{"formula": "As3In5Se3", "sg": "Cm", "xc": "r2SCAN+rVV10", "calculated Eg^dir [eV]": 0.79}
{"formula": "AsRuTe", "sg": "P21/c", "xc": "HSE", "calculated Eg^dir [eV]": 1.86, "calculated band-gap energy (incl. SOC) [eV]": 1.62}
{"formula": "O11U2V2", "sg": "P21/c", "xc": "HSE", "calculated Eg^dir [eV]": 4.27}
{"formula": "K2Se3Zn2", "sg": "C2/c", "xc": "HSE", "calculated Eg^dir [eV]": 2.63}
{"formula": "barium fluorapatite (Ba5FO12P3)", "xc": "HSE", "calculated Eg^dir [eV]": 7.04}
{"formula": "Cu2CdSnTeSe3", "sg": "Cm", "xc": "HSE", "calculated Eg^dir [eV]": 0.60, "calculated band-gap energy (incl. SOC) [eV]": 0.50}
{"formula": "Ga2S2Te", "sg": "Cc", "xc": "HSE", "calculated Eg^dir [eV]": 1.38, "calculated band-gap energy (incl. SOC) [eV]": 1.31}
{"formula": "Ba2O16Zr7", "sg": "R-3", "xc": "HSE", "calculated Eg^dir [eV]": 5.68}
{"formula": "CdMgSe4Zn2", "sg": "I-4", "xc": "HSE", "calculated Eg^dir [eV]": 2.37, "calculated band-gap energy (incl. SOC) [eV]": 2.24, "density ρ [g/cm³]": 4.78, "E_hull (compound itself excluded from the hull) [meV atom⁻¹]": 9}
{"formula": "Cs2O3Sn2", "sg": "Pnma", "xc": "HSE", "calculated Eg^dir [eV]": 3.43, "calculated band-gap energy (incl. SOC) [eV]": 3.41}
{"formula": "AgAsF7", "sg": "Pnma", "xc": "HSE", "calculated Eg^dir [eV]": 3.03, "calculated band-gap energy (incl. SOC) [eV]": 2.87}
{"formula": "As2H4NO7Sc", "sg": "P21/c", "xc": "HSE", "calculated Eg^dir [eV]": 6.01, "calculated band-gap energy (incl. SOC) [eV]": 5.95, "density ρ [g/cm³]": 3.00, "E_hull (compound itself excluded from the hull) [meV atom⁻¹]": 30}
{"formula": "BaO13Ti6", "sg": "P-1", "xc": "HSE", "calculated Eg^dir [eV]": 4.34}
{"formula": "La3BiSe6", "sg": "Pnnm", "xc": "r2SCANh", "calculated Eg^dir [eV]": 1.57, "calculated band-gap energy (incl. SOC) [eV]": 1.50, "density ρ [g/cm³]": 6.44, "E_hull (compound itself excluded from the hull) [meV atom⁻¹]": 11}
{"formula": "InNaS2", "sg": "R-3m", "xc": "HSE", "calculated Eg^dir [eV]": 3.04, "calculated band-gap energy (incl. SOC) [eV]": 2.81, "measured": "band gap = 2.3 eV"}
{"formula": "RbKCO3", "sg": "P21/c", "xc": "HSE", "calculated Eg^dir [eV]": 5.47, "calculated band-gap energy (incl. SOC) [eV]": 5.47, "density ρ [g/cm³]": 3.01, "E_hull (compound itself excluded from the hull) [meV atom⁻¹]": -5}
{"formula": "thortveitite-type Ge2O7Sc2", "xc": "HSE", "calculated Eg^dir [eV]": 6.40, "calculated band-gap energy (incl. SOC) [eV]": 6.36, "density ρ [g/cm³]": 4.21, "E_hull (compound itself excluded from the hull) [meV atom⁻¹]": -7}
{"formula": "Sr12Al14O33", "sg": "I-4", "xc": "HSE", "calculated Eg^dir [eV]": 2.84}
{"formula": "AgInO4Zn2", "sg": "I-42m", "xc": "HSE", "calculated Eg^dir [eV]": 1.17}
{"formula": "ZnGaAlSe4", "sg": "I-4", "xc": "r²SCAN", "calculated Eg^dir [eV]": 2.26}
{"formula": "Cd3O6Te", "sg": "P21/c", "xc": "HSE", "calculated Eg^dir [eV]": 2.38}
{"formula": "CuLaO8W2", "sg": "P-1", "xc": "HSE", "calculated Eg^dir [eV]": 2.98, "calculated band-gap energy (incl. SOC) [eV]": 2.88, "density ρ [g/cm³]": 7.05, "E_hull (compound itself excluded from the hull) [meV atom⁻¹]": 10}
{"formula": "defect chalcopyrite In2Se4Zn", "xc": "HSE", "calculated Eg^dir [eV]": 1.94, "calculated band-gap energy (incl. SOC) [eV]": 1.80, "measured": "smallest direct gap = 1.82 eV (thiogallate, 300 K, optical), band gap = 1.82 eV (defect chalcopyrite, photoelectric)"}
{"formula": "As4BeGe2Zn", "sg": "I-42m", "xc": "HSE", "calculated Eg^dir [eV]": 0.77}